With r²SCAN + transition-state theory with a kT/h prefactor, we obtain for a regular As-As bond near the interface of Al2O3 on As-terminated In0.5Ga0.5As(001) (1.2 Å into the In0.5Ga0.5As from interface 2, the lower As-terminated (001) face of In0.5Ga0.5As against Al2O3, total charge 0, reaction: As-As + H2 → As-H + H-As) (remark: one path at one site in one model; a higher saddle may be missing; more than one step, with one saddle converged; not checked against measurements) a lg(k_f/s⁻¹), ZPE-corrected, at 125 °C of 2.1, a lg(k_f/s⁻¹), ZPE-corrected, at 400 °C of 6.8, a log10 of the ZPE-corrected reverse rate constant in s⁻¹ at 125 °C of 1.5 and a log10 of the ZPE-corrected reverse rate constant in s⁻¹ at 400 °C of 6.4.

With HSE06 on r²SCAN geometries, we obtain for an O atom (bonded to 2 In and 2 Zn; 3.16 Å from the defect) at interstitial H (charge -1; as a hydroxyl; nearest metals In at 2.5 Å, Zn at 2.6 Å, In at 2.8 Å, Zn at 2.8 Å and Zn at 2.8 Å) in a-InGaZnO4 (low density, 4.75 g/cc) (remark: such values missed their lab check; a learned potential made the glass; metals trap two of the electrons, and in HSE06 such forms are almost never as stable as charge +1; includes a lasting rearrangement of the glass; the sign means little, as η is near 1) a ¹⁷O quadrupolar coupling constant C_Q of -1.88 MHz.

With HISS, we obtain for Ga on Si's site next to Pt on Si's site in diamond cubic Si in Fd-3m (net spin 1 μB at charge 0 and 0 μB at charge -1) (remark: the spin is unsure; such values missed their lab check) a vertical emission energy for radiative electron capture at charge state 0 of 0.31 eV, an E_abs for electron photoemission to the conduction band from q = -1 (vertical) of 0.71 eV, a vertical emission energy for radiative hole capture at charge state -1 of 0.71 eV and a vertical optical transition energy for hole ionization at q = 0 of 1.11 eV.

With harmonic transition-state theory on optB88-vdW//rev-vdW-DF2, we obtain for the elementary step COH* + * → OH* + C* on Ru(10-11) (remark: the same calculation in rev-vdW-DF2 missed its lab check on barriers) a log10 of the forward rate constant in s⁻¹ at 200 °C of 2.2, a log10 of the forward rate constant in s⁻¹ at 300 °C of 4.1, a log10 of the forward rate constant in s⁻¹ at 400 °C of 5.3 and a log10 of the site-normalized backward rate constant in s⁻¹ at unit coverages, 300 °C of -2.1.

Calculations on OH_ads → H_ads + O_ads on RhAl(110), Al/Rh-terminated with optB88-vdW//rev-vdW-DF2 (remark: the same calculation in rev-vdW-DF2 missed its lab check) yield a reaction barrier measured from the adsorbed reactant of 0.85 eV.

With r²SCAN, we obtain for the fcc Cu(001) / Ni-terminated CsCl-type NiAl(001) junction (written bottom/top, 5:4 surface unit cells matched, mismatch strain up to 0.7%, each crystal twisted by 27° from the previous one (close-packed rows)) (remark: this method missed its lab check; an idealized interface; it has moments that may be an artifact) a W_ad of the Cu/NiAl interface with Cu below of 2.96 J m⁻².

Calculations on F_O in hexagonal La2O3 (lowest-energy configuration for each charge state) with DD-r²SCAN (remark: unreliable, as a carrier is only weakly bound; not checked against measurements) yield a lowest principal elastic dipole moment at charge -1 and E_F = E_v (positive sign: defect expands the lattice) of 2.8 eV, an intermediate principal component of the defect elastic dipole in charge state -1, Fermi energy at the valence-band maximum, positive for a defect that expands the host of 8.4 eV and a highest elastic dipole principal value for the defect with charge -1, Fermi level at the top of the valence band (expansion positive) of 8.4 eV.

Calculations on the O atom (of those within 4 Å) whose 1s level changes most at interstitial H (charge -1) in amorphous In-Ga-Zn oxide (In:Ga:Zn = 5:1:3) with r²SCAN ΔSCF (remark: not checked against measurements; a learned potential made the glass; without the cell's charged background, about 0.2 eV higher per unit of positive charge; some sites include a lasting rearrangement of the glass; most sites probably have a lower form) yield an average O 1s chemical shift from the mean oxygen binding energy in the defect-free film (16 sites) of -0.45 eV, a XPS binding-energy shift of O 1s from the oxygen average in the defect-free film (lowest value among 16 sites) of -0.94 eV, a highest O 1s core-level shift among 16 sites, relative to the mean O 1s binding energy of the defect-free film of 0.43 eV, a chemical shift of the O 1s binding energy with respect to its average in the defect-free film, averaged over the 3 O atoms bound to 2 In and 2 Zn of -0.50 eV and a mean O 1s core-level binding-energy shift over the 3 sites bonded to 4 In (relative to the O mean in the defect-free film) of -0.31 eV.

With rev-vdW-DF2, we obtain for a 5-atom silver nucleus on the clean InP(110) surface (most favorable adsorption geometry found, cluster unreacted with the surface) (remark: the same calculation in r2SCAN+rVV10 missed its lab check; an atom lies within the surface; may include a change of the surface itself; rests on an intact structure that is metastable against reacting with the surface; the flat form isn't level) a dissociation energy for loss of one atom as an isolated adatom of 0.30 eV.

With HSE06 on r²SCAN+rVV10 geometries, we obtain for monoclinic (P21/c) HfO2 (clamped to the polar phase's (001) plane at +2% biaxial strain, in its own lowest orientation) (remark: not checked against measurements) an energy of the highest filled state with respect to the polar Pca2_1 film's, with the anions as the alignment reference of 0.10 eV and an E_CBM − E_CBM(polar Pca21 film), aligned at the anions of -0.34 eV.

With r²SCAN, we obtain for the C40 TaSi2(0001) / 7 atomic planes of N-terminated rock-salt TiN(111) / C40 TaSi2(0001) junction (bottom layer first, near-coincidence cell with 3, 7 and 3 surface unit cells, strain no more than 3%, twist angles between neighbouring crystals' close-packed directions θ_1 = 17°, θ_2 = 17°) (remark: an idealized interface) an interfacial separation between TiN and the overlying TaSi2 of 1.66 angstrom, a closest N-Si approach between the TiN and the upper TaSi2 of 1.83 angstrom, a closest N-Ta approach between the TiN and the upper TaSi2 of 2.05 angstrom, a closest Ti-Si approach between the TiN and the upper TaSi2 of 2.94 angstrom and a closest Ti-Ta approach between the TiN and the upper TaSi2 of 2.82 angstrom.

With HSE, we obtain for F_i in C in #227 (in the energetically most favorable arrangement on its migration route) (remark: depends on the cell's size; a rival form or path lies close; the same calculation in r2SCAN missed its lab check) a lowest principal elastic dipole moment at charge -1 and E_F = E_v (positive sign: defect expands the lattice) of 10.1 eV, an intermediate principal component of the defect elastic dipole in charge state -1, Fermi energy at the valence-band maximum, positive for a defect that expands the host of 27.7 eV and a highest elastic dipole principal value for the defect with charge -1, Fermi level at the top of the valence band (expansion positive) of 74.9 eV.

Calculations on the gas-phase dissociation Zn(allyl)Cl → ZnCl + allyl with PBE0-D3(BJ)//ωB97X-D3(BJ) (remark: not checked against measurements) yield a bond dissociation energy at 0 K of 2.35 eV.

With ωB97M-V//r²SCAN+rVV10, we obtain for EtSH adsorbed on bare α-Al2O3(0001) (molecular adsorbate, areal density 0.73 nm⁻²) (remark: not checked against measurements) an E_ads (negative for stable adsorption) of -1.39 eV.

With HISS, we obtain for interstitial hydrogen in amorphous indium gallium zinc oxide (In:Ga:Zn = 2:1:2) (sample #6 (161 atoms), Fermi level at the CBM, relative to ½H2) (remark: a learned potential made the glass; not checked against measurements) a formation energy at the most stable site in charge state +1 of -0.89 eV, an E_form at the most stable site (q = -1, hydride only for q = -1) of 0.66 eV and a minimum formation energy across sites in the -1 charge state (O–H configuration with two electrons trapped nearby) of -0.48 eV.

Calculations on wurtzite GaN with Ca on 8.33% of the cation sites and Si on 8.33% of the cation sites (stress-free, one quasi-random Ga40Ca4Si4N48 cell) with r²SCAN+rVV10 yield an average Born effective charge of N perpendicular to the c axis of -2.65 e and a mean c-axis Born effective charge of N of -2.78 e.

With transition-state theory on r²SCAN+rVV10, we obtain for the reaction B-O + NH3 → B-NH2 + H-O of one molecule with one B-O bond in borosilicate glass with four B to 15 Si (modelled as Si30B8O72) (at one 1.36 Å bond picked as typical, with the attacked B bonded to 3 O, and the leaving O to 1 B and 1 Si at an angle of 145° to the bond) (remark: not checked against measurements; the glass is a bond-switching model; other bonds change too; may be several orders of magnitude too high; includes the molecule's move from another atom, where it may react more easily; no tunnelling or back reaction) a decadic logarithm of the rate coefficient in s⁻¹ for a molecule in the site neighbouring the bond at 25 °C of -15.2.

Calculations on the gas-phase dissociation GaCl(OiPr)⁻ → GaCl⁻ + OiPr with ωB97M-V//ωB97X-D3(BJ) (remark: not checked against measurements) yield a 0 K dissociation energy of 4.06 eV.

Calculations on a Zn atom (bonded to 4 O at 1.89 to 2.10 Å) in amorphous multicomponent oxide with In, Ga and Zn cations in a mole ratio of 4:2:3 (quenched sample no. 3, free of defects) with r²SCAN (remark: such values missed their lab check; a learned potential made the glass) yield a nuclear quadrupole coupling constant C_Q of ⁶⁷Zn of -25.4 MHz and an EFG tensor asymmetry of 0.73.

Calculations on the interstitially O-doped 31° (-5 -3 4)/(-3 2 1) asymmetric GB in theta-phase CuAl2 (number 29 of 88 candidate sites, most stable first, ranked by a machine-learned force field, solute areal density 0.91 nm⁻²) with r²SCAN (remark: not checked against measurements) yield a segregation energy ΔE_seg from the energetically preferred site in bulk CuAl2 (negative = attractive) of 0.81 eV.

With scalar-relativistic r²SCAN, we obtain for a two-atom system of uncharged Zr and Re in free space (lowest unrestricted SCF solution located) a number of unpaired electrons (n_α − n_β) at r = 0.35 Å of 1, a number of unpaired electrons (n_α − n_β) at r = 0.4 Å of 3, a number of unpaired electrons (n_α − n_β) at r = 0.45 Å of 1, a number of unpaired electrons (n_α − n_β) at r = 0.5 Å of 1, a number of unpaired electrons (n_α − n_β) at r = 0.6 Å of 1 and a number of unpaired electrons (n_α − n_β) at r = 0.7 Å of 1.

With transition-state theory on ωB97M-V//r²SCAN+rVV10, we obtain for the reaction C4H10O3P* + H2 → BuPO3H2 + H* at a full inhibitor layer of butylphosphonic acid (bound by BuPO3H2 + OH* → PC4H10O3* + H2O; 3.4 per nm²) on amorphous TiO2 with 4.1 OH per nm² (1.46 nm² cell, gas at 10 Pa) (remark: r2SCAN+rVV10 missed its lab check on layers' densities and losses; a lower path may exist; no saddle was found; one patch of a glass that a learned potential made) a log10 of the reaction probability at 250 °C of -26.5.

With scalar-relativistic r²SCAN, we obtain for a two-atom system of uncharged C and Tc in free space (lowest-energy state found, μ > 0 for Tc(δ+) polarity) a dipole moment at a separation of 0.15 Å of -0.98 D, a dipole moment at a separation of 0.2 Å of -0.84 D, a dipole moment at a separation of 0.25 Å of 0.90 D, a dipole moment at a separation of 0.3 Å of 0.75 D, a dipole moment at a separation of 0.35 Å of 0.40 D and a dipole moment at a separation of 0.4 Å of -0.19 D.

Calculations on ZrH3⁺ formation from gas-phase ZrH4 (e⁻ + ZrH4 → ZrH3⁺ + H + 2e⁻) with B2GP-PLYP-D3(BJ)//ωB97X-D3(BJ) (remark: not checked against measurements) yield a thermochemical threshold at 0 K of 10.43 eV.